DFT results

| Compound | Symmetry | System | Theory | Result | measured |
|---|---|---|---|---|---|
| Ba3Zr2O7 | Immm, no. 71 | cell parameters taken from Ba3Ti2O7 | HSE | theoretical smallest direct gap 5.064 eV | - |
| C26H10N4 | P-1, no. 2 | pressurized to 8 GPa | DFT-LDA | theoretical smallest direct gap 0.194 eV | - |
| AuAl2S3I | Cm | - | DD-RSH-CAM | theoretical smallest direct gap 2.998 eV | - |
| Ca2Ti2SnO8 | C2/m, no. 12 | uniaxially strained by -1.5% along [001] | HSE | theoretical smallest direct gap 4.918 eV; hole mass (harmonic mean over directions) 2.357 m_e; energy relative to the unstrained cell 1.848 meV/atom; uniaxial stress, positive in tension -3.038 GPa | - |
| C10H10Br4 | P21/c, no. 14 | - | r²SCAN | theoretical smallest direct gap 3.243 eV | - |
| Cs2InBiBr6 | Fm-3m, no. 225 | - | r2SCAN+D3(BJ) | theoretical smallest direct gap 1.066 eV | - |
| ordered Mg0.6Hg0.4S0.2Te0.8 | R3m, no. 160 | uniaxially strained by +1% along [1-100] | SOGGA11-X | theoretical smallest direct gap 2.892 eV | - |
| C5H5Br2N | Pca21, no. 29 | pressurized to 4.5 GPa | rVV10 | theoretical smallest direct gap 1.866 eV | - |
| chalcopyrite silver gallium disulfide | - | (100) biaxial strain, ε = +1.6% | evGW0@r2SCAN | theoretical smallest direct gap 2.369 eV | unstrained AgGaS2 (chalcopyrite, I-42d): band gap = 2.7 eV (298 K) |
| stannite Cu2HgGeS4 | - | - | r²SCAN | theoretical smallest direct gap 0.309 eV | Cu2HgGeS4 (high-temperature orthorhombic, Pmn21): band gap = 1.6 eV |
| CsAg2P | I41/amd, no. 141 | - | HSE | theoretical smallest direct gap 1.846 eV | - |
| arsenic anhydride | P63/mmc, no. 194 | - | revM06 | theoretical smallest direct gap 5.255 eV | - |